La4Ge2SSe (Imma), Imma order with 46% unlike pairs by MACE-MPA-0 (machine-learned potential) => configurational energy (P2/m ordering taken as zero) -1.583 meV per atom